DFT results

formula, space group, theory, result
cubic ordered Mg0.25Zn0.75Po, P-43m, HISS, "C44 24.09 GPa; ν (Hill average) 0.308; aggregate compressional wave velocity V_P 3.116 km s⁻¹; speed of sound (shear waves, polycrystal) 1.642 km s⁻¹; Θ_D (elastic) 170.9 K"
tetragonal V3WFe2, P4/mmm, MACE-MPA-0 (machine-learned potential), "C44 84.43 GPa; ν (Hill average) 0.349; aggregate compressional wave velocity V_P 6.029 km s⁻¹; speed of sound (shear waves, polycrystal) 2.904 km s⁻¹; Θ_D (elastic) 412.1 K"
tetragonal Na2MgH4, I4/mmm, r2SCAN meta-GGA, C44 27.74 GPa; aggregate compressional wave velocity V_P 6.819 km s⁻¹
rhombohedral AlZn2SbO6, R3, MACE-MPA-0 (machine-learned potential), "C44 78.40 GPa; ν (Hill average) 0.296; aggregate compressional wave velocity V_P 7.133 km s⁻¹; speed of sound (shear waves, polycrystal) 3.837 km s⁻¹; Θ_D (elastic) 583.3 K"